Within r2SCAN+D3(BJ), K2HfTeO6 (Fm-3m) (ε_[001] = -1.2%, uniaxial) (remark: without LO-TO splitting) is found to have a top zone-centre optical mode of 876 cm-1.

Ga4PAs2Sb (Amm2) was studied in GFN1-xTB (tight binding) (remark: without LO-TO splitting), where its top zone-centre optical mode equals 283 cm-1.

AgTaCl6 (R-3) (ε_biax = +1.5% in the (0001) plane, all other strains zero) was studied in BEEF-vdW (remark: without LO-TO splitting), where its top zone-centre optical mode equals 354 cm-1.

Within PET-OMAD-S (machine-learned potential), MgCdPt2In2 (P-4m2) (-1% isotropic strain within the (001) plane) (remark: without LO-TO splitting) is found to have a top zone-centre optical mode of 236 cm-1.

Within PBEsol, LiCu3TiTe4 (P-43m) (remark: without LO-TO splitting) is found to have a top zone-centre optical mode of 339 cm-1.

Within PBEsol, K2BaO2 (P-3m1) (remark: without LO-TO splitting) is found to have a top zone-centre optical mode of 339 cm-1.

Within PBEsol, BAl4Sb3As2 (R3m) (remark: without LO-TO splitting) is found to have a top zone-centre optical mode of 588 cm-1.

CdAs2 (I4122) (-4.5% biaxial strain in the (110) plane, other dimensions held) was studied in HSE06 (remark: without LO-TO splitting), where its top zone-centre optical mode equals 281 cm-1.